Within LDA, wurtzite Al0.67Sc0.33N with Ti on 2.08% of the cation sites and C on 2.08% of the anion sites (stress-free, one quasi-random Al31Sc16TiCN47 cell) is found to have an ε_11^S (static, ⊥ c) of 10.06 and a static dielectric constant along c at fixed strain of 14.41.
Within PBEsol, wurtzite ZnO with 4.17% Na and 4.17% In on the cation sublattice (unstressed, disorder represented by a single Zn44Na2In2O48 quasirandom cell) (remark: not checked against measurements) is found to have an ε_11^S (static, ⊥ c) of 10.12 and a static dielectric constant along c at fixed strain of 11.15.
Within r2SCAN, wurtzite AlN with 33.3% Lu on the cation sublattice (film orientation (0001), -1% biaxial strain, Al32Lu16N48 simulation cell, one quasi-random structure) (remark: not checked against measurements) is found to have an ε_11^S (static, ⊥ c) of 9.20 and a static dielectric constant along c at fixed strain of 11.60.
Within r2SCAN+rVV10, wurtzite GaN with Lu on 16.7% of the cation sites ((0001) film at -3% biaxial strain, one quasi-random Ga40Lu8N48 cell) (remark: not checked against measurements) is found to have an ε_11^S (static, ⊥ c) of 9.55 and a static dielectric constant along c at fixed strain of 10.93.
wurtzite Al0.67Sc0.33N with 8.33% La on the cation sublattice (film orientation (0001), -2% biaxial strain, Al28Sc16La4N48 simulation cell, one quasi-random structure) was studied in r2SCAN+rVV10 (remark: not checked against measurements), where its ε_11^S (static, ⊥ c) equals 11.25 and its static dielectric constant along c at fixed strain equals 14.19.
wurtzite ZnO with 8.33% Li and 8.33% In on the cation sublattice (unstressed, disorder represented by a single Zn40Li4In4O48 quasirandom cell) was studied in LDA (remark: not checked against measurements; the gap is narrow, which makes responses unsure), where its ε_11^S (static, ⊥ c) equals 10.02 and its static dielectric constant along c at fixed strain equals 11.72.
wurtzite GaN with Sc on 8.33% of the cation sites ((0001) film at -1% biaxial strain, one quasi-random Ga44Sc4N48 cell) was studied in PBEsol (remark: not checked against measurements), where its ε_11^S (static, ⊥ c) equals 10.16 and its static dielectric constant along c at fixed strain equals 11.52.
Within r2SCAN+rVV10, wurtzite AlN with Mg on 4.17% of the cation sites and Ta on 2.08% of the cation sites (stress-free, one quasi-random Al45Mg2TaN48 cell) is found to have an ε_11^S (static, ⊥ c) of 7.96 and a static dielectric constant along c at fixed strain of 9.59.
Within PBEsol, wurtzite Al0.75Sc0.25N with Gd on 8.33% of the cation sites (stress-free, one quasi-random Al32Sc12Gd4N48 cell) is found to have an ε_11^S (static, ⊥ c) of 10.39 and a static dielectric constant along c at fixed strain of 14.26.
Within LDA, wurtzite AlN with 33.3% Sc on the cation sublattice (film orientation (0001), 0% biaxial strain, Al32Sc16N48 simulation cell, one quasi-random structure) (remark: not checked against measurements) is found to have an ε_11^S (static, ⊥ c) of 9.78 and a static dielectric constant along c at fixed strain of 13.77.
wurtzite AlN with 8.33% Zn and 8.33% Si on the cation sublattice (film orientation (0001), +3% biaxial strain, Al40Zn4Si4N48 simulation cell, one quasi-random structure) was studied in PBEsol (remark: not checked against measurements), where its ε_11^S (static, ⊥ c) equals 9.35 and its static dielectric constant along c at fixed strain equals 11.03.
Within LDA, Hf-doped wurtzite AlN with Hf on 6.25% of cation sites and charge-compensating vacancies on 2.08% of cation sites (film orientation (0001), +2% biaxial strain, Al44Hf3N48 simulation cell, one quasi-random structure) (remark: not checked against measurements) is found to have an ε_11^S (static, ⊥ c) of 8.88 and a static dielectric constant along c at fixed strain of 11.23.
wurtzite GaN with 8.33% Ca and 8.33% Ti on the cation sublattice (unstressed, disorder represented by a single Ga40Ca4Ti4N48 quasirandom cell) was studied in r2SCAN+rVV10 (remark: not checked against measurements), where its ε_11^S (static, ⊥ c) equals 10.69 and its static dielectric constant along c at fixed strain equals 13.01.
Within r2SCAN+rVV10, wurtzite GaN with Ca on 4.17% of the cation sites and Ta on 2.08% of the cation sites (stress-free, one quasi-random Ga45Ca2TaN48 cell) (remark: not checked against measurements) is found to have an ε_11^S (static, ⊥ c) of 9.93 and a static dielectric constant along c at fixed strain of 11.09.
Ti,C-codoped wurtzite AlN with 2.08% of the cation sites occupied by Ti and 2.08% of the anion sites by C (unstressed, disorder represented by a single Al47TiCN47 quasirandom cell) was studied in r2SCAN, where its ε_11^S (static, ⊥ c) equals 7.94 and its static dielectric constant along c at fixed strain equals 9.61.
Within r2SCAN, wurtzite AlN with Lu on 8.33% of the cation sites ((0001) film at -2% biaxial strain, one quasi-random Al44Lu4N48 cell) (remark: not checked against measurements) is found to have an ε_11^S (static, ⊥ c) of 7.94 and a static dielectric constant along c at fixed strain of 9.47.